CuRu2OI6 in C2/m by r2SCAN+rVV10 → E_f -0.2 eV/atom
Mn3IrC in Pm-3m by DFT (r2SCAN) → K0 165 GPa
ZnGeF4 in P21 by DFT (r2SCAN) → V/N 14 A^3/atom
SrScRhS4 in P-1 by DFT (r2SCAN) → E_f -1.7 eV/atom
(101)-oriented LiZn2InTe4 surface in I-42m by DFT (r2SCAN) → E_surf 0.4 J/m^2
BaPd2S4 in P21/m by DFT (r2SCAN) → energy release (−ΔE) on reactive uptake of O2 4.81 eV per molecule, first-step gravimetric O2 capacity 13.4 %
SiAs2Se5 in P21/m by r2SCAN+rVV10 → calculated density 4.62 g/cm3, E_compound − E_competing phases 35 meV/atom, cohesive energy Ec 3.30 eV/atom
CrH3 in R-3c by hybrid DFT (HSE06) → calculated Eg (direct) 2.87 eV